trigonal Nb2O9V4 [P-3c1]
functional: HSE06
calculated band gap: 1.39 eV